{"formula": "WSi2As2P2", "sg": "R3m, #160", "xc": "r2SCAN+rVV10", "magnetic moment [μB per atom]": 0.0}
{"formula": "PdTlSb", "sg": "P213", "xc": "DFT (r2SCAN)", "magnetic moment [μB per atom]": 0.0}
{"formula": "Y2PtC", "sg": "P6_3/mmc, #194", "xc": "DFT (r2SCAN)", "magnetic moment [μB per atom]": 0.0}
{"formula": "CaRe2P2", "sg": "I4/mmm, #139", "xc": "DFT (r2SCAN)", "remark": "the magnetic order is undecided", "magnetic moment [μB per atom]": 0.1}
{"formula": "CsBeI3", "sg": "Immm", "xc": "r2SCAN+rVV10", "magnetic moment [μB per atom]": 0.0}
{"formula": "LaCrF6", "sg": "R-3", "xc": "r2SCAN+U", "remark": "the magnetic order is undecided", "magnetic moment [μB per atom]": 0.4}
{"formula": "marcasite-type nickel diantimonide", "xc": "DFT (r2SCAN)", "magnetic moment [μB per atom]": 0.0}
{"formula": "Ge(TeO3)2", "sg": "P2_1, #4", "xc": "DFT (r2SCAN)", "magnetic moment [μB per atom]": 0.0}
{"formula": "Hf3Nb2Si3", "sg": "P63/mcm", "xc": "DFT (r2SCAN)", "magnetic moment [μB per atom]": 0.0}
{"formula": "RaAg2", "sg": "I41/amd", "xc": "DFT (r2SCAN)", "magnetic moment [μB per atom]": 0.0}
{"formula": "Lu3Ir2Si3", "sg": "Cmcm, #63", "xc": "r2SCAN+rVV10", "magnetic moment [μB per atom]": 0.0}
{"formula": "Sc2ZrS4", "sg": "Cmmm, #65", "xc": "DFT (r2SCAN)", "magnetic moment [μB per atom]": 0.0}
{"formula": "ZnSc2Se4", "sg": "Pnma, #62", "xc": "DFT (r2SCAN)", "magnetic moment [μB per atom]": 0.0}
{"formula": "TlSnPTe", "sg": "Cmc21", "xc": "r2SCAN+rVV10", "magnetic moment [μB per atom]": 0.0}
{"formula": "Na2MgGeO4", "sg": "C222_1, #20", "xc": "DFT (r2SCAN)", "magnetic moment [μB per atom]": 0.0}
{"formula": "Li3HgSe", "sg": "P4/nmm, #129", "xc": "r2SCAN+rVV10", "magnetic moment [μB per atom]": 0.0}
{"formula": "(NO)(BrF6)", "sg": "R3, #146", "xc": "r2SCAN+D4", "magnetic moment [μB per atom]": 0.0}
{"formula": "LuAuTe2", "sg": "P-42_1m, #113", "xc": "DFT (r2SCAN)", "magnetic moment [μB per atom]": 0.0}
{"formula": "K2TaMo5S6", "sg": "Pm, #6", "xc": "r2SCAN+rVV10", "magnetic moment [μB per atom]": 0.0}
{"formula": "Ca3Ge3H2", "sg": "Cmcm", "xc": "r2SCAN+rVV10", "magnetic moment [μB per atom]": 0.0}
{"formula": "RaCaRh2H6", "sg": "P4/mmm", "xc": "DFT (r2SCAN)", "magnetic moment [μB per atom]": 0.0}
{"formula": "LaNiSi3", "sg": "I4mm", "xc": "DFT (r2SCAN)", "magnetic moment [μB per atom]": 0.0}
{"formula": "BiBr2Cl", "sg": "Cmcm", "xc": "HSE06+D3", "magnetic moment [μB per atom]": 0.0}
{"formula": "K2GeCl6", "sg": "P6_3mc, #186", "xc": "DFT (r2SCAN)", "magnetic moment [μB per atom]": 0.0}
{"formula": "CaScNb2N4", "sg": "P-3m1, #164", "xc": "DFT (r2SCAN)", "magnetic moment [μB per atom]": 0.0}
{"formula": "samarium trihydride (SmH3)", "sg": "I4/mmm, #139", "xc": "DFT (r2SCAN)", "remark": "4f moments left out", "magnetic moment [μB per atom]": 0.0}
{"formula": "K2SnI6", "sg": "I4/m, #87", "xc": "r2SCAN+rVV10", "magnetic moment [μB per atom]": 0.0}
{"formula": "Ba2PbCl6", "sg": "Fmm2, #42", "xc": "DFT (r2SCAN)", "magnetic moment [μB per atom]": 0.0}
{"formula": "BaCu2P2", "sg": "I4/mmm, #139", "xc": "r2SCAN+rVV10", "magnetic moment [μB per atom]": 0.0}
{"formula": "MgCoRhO4", "sg": "Imma, #74", "xc": "DFT (r2SCAN)", "magnetic moment [μB per atom]": 0.0}
{"formula": "NpB2C", "sg": "R-3m, #166", "xc": "DFT (r2SCAN)", "magnetic moment [μB per atom]": 0.0}
{"formula": "RaSrHfSnO6", "sg": "Pmmm, #47", "xc": "hybrid DFT (HSE06)", "magnetic moment [μB per atom]": 0.0}